Q: What does optB88-vdW//r2SCAN+rVV10 give for the reaction O-H* + Hf(NMe2)4 → O-Hf(NMe2)3* + HNMe2 (Hf(NMe2)4 = tetrakis(dimethylamido)hafnium) at a full inhibitor layer of 2,2,6,6-tetramethyl-3,5-heptanedione (enol) (bound by Hthd + OH* → C11H19O2* + H2O; 1.4 per nm²), less one molecule per cell, on a-SiO₂ slab with 4.1 surface OH per nm² (supercell area of 1.45 nm²) (remark: not checked against measurements; from a constrained structure, not a true saddle; one patch of a glass that a learned potential made; the slab has a lower form)?
A: The transition-state energy relative to the separated reactants is -1.32 eV and the activation barrier relative to the adsorbed state is 0.11 eV.

Q: What does HSE06-D3(BJ)//r2SCAN+rVV10 give for the reaction O-H* + Hf(NMe2)4 → O-Hf(NMe2)3* + HNMe2 (Hf(NMe2)4 = tetrakis(dimethylamido)hafnium) at a full inhibitor layer of bis(dimethylamino)dimethylsilane (bound by SiMe2(NMe2)2 + H* → SiC4H12N* + C2H7N; 2.3 per nm²) on hydroxylated m-ZrO₂(-111), bridging OH coverage 4.5 nm⁻² (supercell area of 1.33 nm²) (remark: not checked against measurements; from a constrained structure, not a true saddle; the reference layer relaxed to a lower form)?
A: The transition-state energy relative to the separated reactants is 4.72 eV, the activation barrier relative to the adsorbed state is 5.36 eV and the transition-state destabilization by the inhibitor (positive if raised), inhibited minus uninhibited surface at their respective best sites is 7.42 eV.

Task: estimate the rev-vdW-DF2//r2SCAN+rVV10 result for the reaction Ru(tmm)(CO)3 → Ru(tmm)(CO)2* + CO* (Ru(tmm)(CO)3 = tricarbonyl(trimethylenemethane)ruthenium) at a full inhibitor layer of butanethiol (bound by BuSH → C4H9S* + ½ H2; 6.1 per nm²), less one molecule per cell, on clean (111) surface of copper (supercell area of 1.48 nm²) (remark: not checked against measurements; from a constrained structure, not a true saddle; the inhibitors move aside, over an unknown barrier).
Answer: transition-state energy relative to the separated reactants 2.61 eV, activation barrier relative to the adsorbed state 3.09 eV and transition-state destabilization by the inhibitor (positive if raised), inhibited minus uninhibited surface at their respective best sites 2.67 eV

Q: What does optB88-vdW//r2SCAN+rVV10 give for the reaction Mo(CO)6 → Mo(CO)5* + CO at a full inhibitor layer of 1-octanethiol (bound by OctSH + OH* → C8H17S* + H2O; 4.5 per nm²) on a-Al₂O₃ slab with 7.2 surface OH per nm² (supercell area of 1.11 nm²) (remark: not checked against measurements; from a constrained structure, not a true saddle; one patch of a glass that a learned potential made; the slab has a lower form)?
A: The transition-state energy relative to the separated reactants is 4.05 eV and the activation barrier relative to the adsorbed state is 4.66 eV.

Q: What does optB88-vdW//r2SCAN+rVV10 give for the reaction [C5H7O2]* + Ru(dmbd)(CO)3 → [C5H7O2]Ru(dmbd)(CO)2* + CO (Ru(dmbd)(CO)3 = tricarbonyl(2,3-dimethylbutadiene)ruthenium) at a full inhibitor layer of acetylacetone (enol) (bound by Hacac + NH2* → C5H7O2* + NH3; 3.4 per nm²) on a-Si₃N₄ with an areal density of 4.3 per nm² for NH₂ and 4.3 per nm² for NH (supercell area of 1.16 nm²) (remark: not checked against measurements; an unconfirmed saddle; its edge-sharing tetrahedra may be unusually reactive; one patch of a glass that a learned potential made; the slab has a lower form)?
A: The transition-state energy relative to the separated reactants is 0.78 eV and the activation barrier relative to the adsorbed state is 1.56 eV.

Task: estimate the r2SCAN+rVV10 result for the reaction AlCl3 → AlCl2* + Cl* at a full inhibitor layer of (dimethylamino)trimethylsilane (bound by SiMe3(NMe2) → SiC5H14N* + ½ H2; 2.0 per nm²) on clean (110) surface of tungsten (supercell area of 1.48 nm²) (remark: not checked against measurements; the inhibitors move aside, over an unknown barrier; the top may be a constrained point on the way into the layer).
Answer: transition-state energy relative to the separated reactants -0.68 eV

Q: What does r2SCAN+rVV10 give for the reaction Ru(dmbd)(CO)3 → Ru(dmbd)(CO)2* + CO* (Ru(dmbd)(CO)3 = tricarbonyl(2,3-dimethylbutadiene)ruthenium) at a full inhibitor layer of pyridine (bound by pyridine → pyridine*; 2.5 per nm²), less one molecule per cell, on clean (0001) surface of ruthenium (supercell area of 1.57 nm²) (remark: not checked against measurements; an unconfirmed saddle)?
A: The transition-state energy relative to the separated reactants is -3.79 eV and the activation barrier relative to the adsorbed state is 0.05 eV.

Q: What does r2SCAN+rVV10 give for the reaction O-H* + AlMe2(OiPr) → O-AlMe(OiPr)* + CH4 (AlMe2(OiPr) = isopropoxodimethylaluminium) on TiN(111), with a full layer of O in the places of the next N, and H on one O in three (0.93 nm² cell) (remark: this method missed its lab check on barriers)?
A: The transition-state energy relative to the separated reactants is -1.98 eV.

Q: What does ωB97M-V//r2SCAN+rVV10 give for the reaction Hf(NEtMe)4 → HfC12H32N4(H)* (in which the surface's O-H bond parts, with what it took from the surface in brackets; Hf(NEtMe)4 = tetrakis(ethylmethylamido)hafnium) at a full inhibitor layer of bis(dimethylamino)dimethylsilane (bound by SiMe2(NMe2)2 + H* → SiC4H12N* + C2H7N; 1.7 per nm²), less one molecule per cell, on a-HfO₂ slab with 6.7 surface OH per nm² (supercell area of 1.19 nm²) (remark: not checked against measurements; one patch of a glass that a learned potential made)?
A: The transition-state energy relative to the separated reactants is -1.48 eV and the transition-state destabilization by the inhibitor (positive if raised), inhibited minus uninhibited surface at their respective best sites is 0.17 eV.

Task: estimate the PBE0-D3(BJ) on r2SCAN+rVV10 geometries result for the reaction B-O + NH3 → B-NH2 + H-O of one molecule with one B-O bond in borosilicate glass with a 4:15 molar ratio of boron to silicon (model composition Si₃₀B₈O₇₂) (one site chosen for a low-lying TS, bond length 1.36 Å, attacked B neighbors: 3 O, leaving O neighbors: 1 B + 1 Si, B–O–Si angle: 141°) (remark: barely checked against measurements; the glass is a bond-switching model; probably about 0.2 eV too low, to judge by coupled cluster on molecules).
Answer: transition state energy ETS (referenced to the free gas and pristine glass) 0.32 eV and activation energy Ea from the lowest-energy pre-reaction state at the bond 1.40 eV

Q: What does PBE0-D3(BJ) on r2SCAN+rVV10 geometries give for the reaction Si-H + CH3OH → Si-OCH3 + H2 of one molecule with one Si-H bond in SiN:H (amorphous, H content 20 at.%, model Si₄₄N₆₂H₂₆) (single site chosen for low TS energy, bond length: 1.48 Å, attacked Si coordination: 1 H + 3 N, leaving H coordination: 1 Si) (remark: barely checked against measurements; the glass is a bond-switching model; probably about 0.2 eV too low, to judge by coupled cluster on molecules)?
A: The transition state energy ETS (referenced to the free gas and pristine glass) is 0.72 eV and the activation energy Ea from the lowest-energy pre-reaction state at the bond is 1.56 eV.